First-principles data

With DFT-PBEsol, we obtain for Y3ScGa2N6 [Pmmm] a density of states within about 0.4 eV of the Fermi level of 0.089 states/eV per atom. With DFT (LDA), we obtain for tetragonal Y₂CuGa₈ [P4/mmm] (+1% axial strain along [100] at fixed cross-section) a density of states within about 0.4 eV of the Fermi level of 0.373 states/eV per atom. With DFT (LDA), we obtain for hexagonal Mo₃ReS₈ [P6̄m2] (uniaxial strain ε = +2% along [112̄0]) a density of states within about 0.4 eV of the Fermi level of 0.264 states/eV per atom. Calculations on cubic NiFeCr₄S₈ [F4̄3m] with DFT-PBE (remark: not the ground state; doubtful) yield a density of states within about 0.4 eV of the Fermi level of 0.550 states/eV per atom, a spin polarisation near the Fermi level of 11.23 % and a largest spin moment on one atom of 2.476 μB. Calculations on PdPt2Co3O6 [C2/m] with r2SCAN+rVV10 (remark: doubtful) yield a density of states within about 0.4 eV of the Fermi level of 0.195 states/eV per atom. With vdW-DF-cx, we obtain for trigonal HfVAlC [P3̄m1] (0% unlike-species pairs, P3̄m1 ordering) a density of states within about 0.4 eV of the Fermi level of 0.489 states/eV per atom. With DFT-PBE, we obtain for Ni3GeSi2 [Pmm2] (+2% biaxial strain in the (001) plane, other dimensions held) a density of states within about 0.4 eV of the Fermi level of 0.318 states/eV per atom, an energy relative to the unstrained cell of 9.809 meV/atom and a mean in-plane stress, positive in tension of 6.132 GPa. With PBEsol+D3(BJ), we obtain for MgHgTe2 [Fd-3m] a density of states within about 0.4 eV of the Fermi level of 0.473 states/eV per atom. With GFN1-xTB (tight binding), we obtain for rhombohedral ordered Si₃.₅Ge₀.₅C₃ [R3m] (pressurized to 6 GPa) a density of states within about 0.4 eV of the Fermi level of 0.164 states/eV per atom. Calculations on trigonal SnSi₁₁ [P3m1] with DFT-r2SCAN (remark: doubtful) yield a density of states within about 0.4 eV of the Fermi level of 0.055 states/eV per atom. With DFT-PBE, we obtain for ZrTi3Si4 [P21/m] (+0.75% uniaxial strain along [010]) (remark: doubtful: the average over energy may be far from the value at the Fermi level itself, and can even change the other way) a density of states within about 0.4 eV of the Fermi level of 0.402 states/eV per atom. Calculations on trigonal Sn₂CGe [P3m1] with optB86b-vdW yield a density of states within about 0.4 eV of the Fermi level of 0.300 states/eV per atom. Calculations on monoclinic NiAuAg₆In₄ [Cm] (under biaxial strain of +1% in the (010) plane) with DFT (LDA) yield a density of states within about 0.4 eV of the Fermi level of 0.365 states/eV per atom. Calculations on tetragonal MnFe₅Ni₆ [P4/mmm] (under biaxial strain of -1% in the (001) plane) with DFT-PBE yield a density of states within about 0.4 eV of the Fermi level of 0.852 states/eV per atom, a spin polarisation near the Fermi level of -8.39 % and a largest spin moment on one atom of 2.595 μB. Calculations on TaNbN2 [P-6] with r2SCAN+rVV10+SOC yield a density of states within about 0.4 eV of the Fermi level of 0.102 states/eV per atom. Calculations on monoclinic Al₃B₅N₄P₄ [Cm] with DFT-r2SCAN (remark: doubtful: the average over energy may be far from the value at the Fermi level itself, and can even change the other way) yield a density of states within about 0.4 eV of the Fermi level of 0.124 states/eV per atom. With DFT-r2SCAN, we obtain for V3CB2 [Amm2] a density of states within about 0.4 eV of the Fermi level of 0.548 states/eV per atom. Calculations on Hg-1223 (HgBa₂Ca₂Cu₃O₈) (under biaxial strain of +1% in the (001) plane) with DFT-PBE (remark: doubtful: the average over energy may be far from the value at the Fermi level itself, and can even change the other way) yield a density of states within about 0.4 eV of the Fermi level of 0.161 states/eV per atom. With rev-vdW-DF2, we obtain for MoReS4 [P-3m1] (at 2 GPa) a density of states within about 0.4 eV of the Fermi level of 0.436 states/eV per atom. Calculations on orthorhombic Al₃B₄N₆P [Imm2] (under biaxial strain of +1% in the (100) plane) with DFT-PBE yield a density of states within about 0.4 eV of the Fermi level of 0.078 states/eV per atom, an energy relative to the unstrained cell of 2.876 meV/atom and a mean in-plane stress, positive in tension of 5.333 GPa. With DFT-PBEsol, we obtain for trigonal Hf₂Zr₄CB₅ [P3m1] a density of states within about 0.4 eV of the Fermi level of 0.510 states/eV per atom. With optB86b-vdW, we obtain for hexagonal YMn₃Nb₃Ge₆ [P6mm] a density of states within about 0.4 eV of the Fermi level of 0.506 states/eV per atom, a spin polarisation near the Fermi level of 10.67 % and a largest spin moment on one atom of 2.044 μB. With DFT-PBE, we obtain for NbVW2S4Se4 [P-6m2] a density of states within about 0.4 eV of the Fermi level of 0.391 states/eV per atom, a spin polarisation near the Fermi level of -16.37 % and a largest spin moment on one atom of 0.977 μB. Calculations on cubic NiS [Fm3̄m] (uniaxial strain ε = +4.5% along [111]) with DFT (LDA) yield a density of states within about 0.4 eV of the Fermi level of 0.783 states/eV per atom and a largest spin moment on one atom of 0.000 μB. In the lab, unstrained NiS (P63/mmc) shows an ordered moment of 1.5 μB (for Ni, just below the first-order magnetic transition).